gas-phase formation of Hf(CH3)I3 and In(CH3)2I from HfI4 and In(CH3)3 via ligand exchange
functional: ωB97M-V//ωB97X-D3(BJ)
κ_Eckart (highest TS, 100 °C): 1
κ_Eckart (highest TS, 200 °C): 1
κ_Eckart (highest TS, 300 °C): 1
κ_Eckart (highest TS, 400 °C): 1